r2SCAN predicts that the 119Sn Mössbauer parameters of Pt9AuSn2 (P4/mmm) has an isomer shift against CaSnO3 or SnO2 (Sn) of 1.31 mm/s, a quadrupole splitting (Sn) of 0.09 mm/s, a field gradient Vzz (Sn) of -1.09 ×10²¹ V/m² and a field gradient's asymmetry (Sn) of 0.00.

r2SCAN predicts that the 119Sn Mössbauer parameters of ZrRhIrSn (F-43m) has an isomer shift against CaSnO3 or SnO2 (Sn) of 1.24 mm/s, a quadrupole splitting (Sn) of -0.02 mm/s, a field gradient Vzz (Sn) of 0.198 ×10²¹ V/m² and a field gradient's asymmetry (Sn) of 0.00.

r2SCAN gives the 119Sn Mössbauer parameters of Sr2Pd3Sn4 (Fmmm) an isomer shift against CaSnO3 or SnO2 (Sn) of 2.17 mm/s, a quadrupole splitting (Sn) of 1.32 mm/s, a field gradient Vzz (Sn) of -15.8 ×10²¹ V/m² and a field gradient's asymmetry (Sn) of 0.22.

r²SCAN+rVV10 predicts that the 119Sn Mössbauer parameters of cubic CsSnCl3 has an isomer shift against CaSnO3 or SnO2 (Sn) of 4.19 mm/s and a quadrupole splitting (Sn) of 0.00 mm/s.

r2SCAN gives the 119Sn Mössbauer parameters of Cs2SnGe3O9 (P6_3/m) an isomer shift against CaSnO3 or SnO2 (Sn) of -0.14 mm/s, a quadrupole splitting (Sn) of 0.21 mm/s, a field gradient Vzz (Sn) of -2.48 ×10²¹ V/m² and a field gradient's asymmetry (Sn) of 0.00.

r2SCAN gives the 119Sn Mössbauer parameters of Ba3Ag2Sn2 (C2/m) an isomer shift against CaSnO3 or SnO2 (Sn) of 2.03 mm/s, a quadrupole splitting (Sn) of -1.14 mm/s, a field gradient Vzz (Sn) of 13.5 ×10²¹ V/m² and a field gradient's asymmetry (Sn) of 0.34.

r²SCAN+rVV10 gives the 119Sn Mössbauer parameters of Cs3SnGe2Cl9 (P-3m1) an isomer shift against CaSnO3 or SnO2 (Sn) of 4.14 mm/s, a quadrupole splitting (Sn) of 0.01 mm/s, a field gradient Vzz (Sn) of -0.165 ×10²¹ V/m² and a field gradient's asymmetry (Sn) of 0.00.

r2SCAN predicts that the 119Sn Mössbauer parameters of CaLa2CoSn (P4/mmm) has an isomer shift against CaSnO3 or SnO2 (Sn) of 1.85 mm/s, a quadrupole splitting (Sn) of -0.16 mm/s, a field gradient Vzz (Sn) of 1.95 ×10²¹ V/m² and a field gradient's asymmetry (Sn) of 0.00.